Simulation summary

| compound | case | theory | remark | energy relative to O on the surface [eV] |
|---|---|---|---|---|
| interstitial O beneath the Si-terminated (011) surface of MnP-type RhSi | axis convention b < a < c, 5.1 O atoms per nm² (4 per cell), most weakly bound atom in the most stable subsurface site at 2.15–4.3 Å, other atoms of the layer left on the surface | BEEF-vdW on rescaled rev-vdW-DF2 geometries | the same calculation in rev-vdW-DF2 missed its lab check on pure metals; a host atom moved far off its site; reference state: metastable, as a structure with a displaced host atom lies lower | 1.97 |
| O at a subsurface interstitial site of the Ni-terminated δ-phase Ni2Si(100) surface | axis convention b < a < c, θ(O) = 1.9 nm⁻², preferred site between 2.15 and 4.3 Å deep | r²SCAN+rVV10 on rescaled rev-vdW-DF2 geometries | the same calculation in rev-vdW-DF2 missed its lab check on pure metals | 2.82 |